crystal & system & method & remark & result \\
\hline
gaseous AlH(iBu) & name: hydrido(isobutyl)aluminium & binary-encounter-Bethe (BEB) theory on G0W0 levels//ωB97X-D3(BJ) & not checked against measurements & total electron-impact ionization cross section Q$_{ion}$(50 eV) 15.7 Å²; total electron-impact ionization cross section Q$_{ion}$(70 eV) 16.1 Å²; total electron-impact ionization cross section Q$_{ion}$(100 eV) 15.2 Å²; total electron-impact ionization cross section Q$_{ion}$(200 eV) 11.6 Å²; total electron-impact ionization cross section Q$_{ion}$(500 eV) 6.59 Å²; total electron-impact ionization cross section Q$_{ion}$(1000 eV) 3.94 Å² \\
hydrogen-terminated silicon (110) with one hydrogen atom on each outermost silicon atom & C atom (in CH3O2; bonded to 2 H and 2 O) of reacted HCOOH (turned into CH3O2 (with H from the slab, on Si)), surface coverage 0.80 nm⁻² & HSE06 ΔSCF on r²SCAN+rVV10 geometries & other products may be lower & C 1s binding energy (referenced to the vacuum level of the adsorbate-free surface, calibrated to one measured line) 292.67 eV \\